DFT results

TaNbC2 (P3), neutral Ta vacancy (site 1 of 3), 36-atom cell, from the pure elements / r²SCAN / energy of formation 6.27 eV
Cd2MoWO8 (P2, No. 3), neutral O vacancy (VO) (site 1 of 4), periodic cell with 24 atoms / PBE / calculated width of the largest electronic gap close to EF 1.377 eV / calculated energy separation between the highest filled and lowest empty states 1.010 eV
CoNiCu (P3m1), (11-20) surface, 3.7 Å film / PBEsol / average DOS within approximately ±0.2 eV of the Fermi level 1.307 states/eV per atom / spin polarization near EF -74.06 % / largest atomic spin magnetic moment 1.891 Bohr magnetons
NaMo3Se3 (P6_3/m, No. 176) / PBE / cell volume per atom 21.7 Å^3/atom